Simulation summary

| formula | symmetry | system | method | remark | result |
|---|---|---|---|---|---|
| CdZnSeTe | #24 | - | Stillinger-Weber (force field) | without LO-TO splitting | highest Γ-point phonon frequency 302 cm⁻¹ |
| Rb4SSe | #123 | - | PET-MAD-S 1.6 (machine-learned potential) | - | volume per atom 41 Å^3/atom |
| La2ZrN3 | P-3m1 | - | PET-OMAD-S (machine-learned potential) | - | C44 82.21 GPa; ν (Hill average) 0.285; longitudinal wave velocity of the polycrystalline aggregate 5.842 km/s; transverse elastic wave velocity in the polycrystal 3.203 km/s; Debye characteristic temperature from elastic data 425.5 K |
| Lu2MnNi3Ge4 | #21 | - | r2SCAN | doubtful: a missing or small moment may come from starting with too little spin, or none | volume per atom 15 Å^3/atom |
| Ti2N2O | #139 | - | WC | doubtful | electron band mass 0.23 m₀ |
| VGaF6 | #148 | biaxially strained by +1.5% in the (0001) plane | LDA | doubtful: it relaxed to a cell whose proportions differ from the given one's by over 8% | maximum site-projected spin moment 1.799 Bohr magnetons; E(ε) − E(0) 1.206 meV per atom; average in-plane normal stress (+ tensile, − compressive) 1.108 GPa |
| KAgHfF6 | P312 | - | PBEsol | without LO-TO splitting | highest Γ-point phonon frequency 566 cm⁻¹ |
| Ga8Sb5As3 | #119 | - | HSE06 | doubtful: it includes the strain energy of another functional's geometry | formation energy referenced to the F-43m phases of GaAs and GaSb 34.95 meV per atom |